DFT results

r2SCAN+rVV10 gives an S vacancy with added 2 F near the interface of amorphous HfO2 on monolayer MoS2 (1.5 Å into the monolayer MoS2 from interface 1) (remark: one site in one model; not checked against measurements) a binding energy against dissociation into 2 free F atoms (positive = bound), with charge 0 conserved of 9.13 eV, a binding energy against dissociation into 2 free F atoms (positive = bound), with charge -2 conserved of 9.10 eV, a binding energy (positive if bound) relative to 2 free F atoms (Fermi level at the VBM of monolayer MoS2) of 9.13 eV and a binding energy (positive if bound) relative to 2 free F atoms (Fermi level at mid-gap of monolayer MoS2) of 9.13 eV.
HISS predicts that a missing oxygen atom with 2 added fluorine atoms near the interface of o-Hf₀.₅Zr₀.₅O₂(100) on a-SiO₂ (within non-crystalline SiO₂, 5.7 Å from interface no. 1) (remark: one site in one model; includes a wider rearrangement of the stack; not checked against measurements) has a binding energy (positive if bound) relative to 2 free F atoms (Fermi level at the VBM of orthorhombic Hf0.5Zr0.5O2) of 4.01 eV and a binding energy (positive if bound) relative to 2 free F atoms (Fermi level at mid-gap of orthorhombic Hf0.5Zr0.5O2) of 10.46 eV.
HISS gives an ordinary Si–Si bond with 2 extra F atoms near the interface of Si₄O₅N₂ with Si(001) (within non-crystalline Si₄O₅N₂, 0.1 Å from interface no. 2) (remark: one site in one model; a lower state of another sort isn't counted; not checked against measurements) a binding energy against dissociation into 2 free F atoms (positive = bound), with charge 0 conserved of 8.55 eV, a binding energy relative to 2 free F atoms (positive if bound), Fermi level at the VBM of Si of 8.55 eV, a binding energy vs. 2 free F atoms (bound if > 0), Fermi energy at the centre of the Si gap of 8.55 eV and an energy to remove 2 F atoms to the free-atom limit, Fermi level at the bottom of the Si conduction band of 8.55 eV.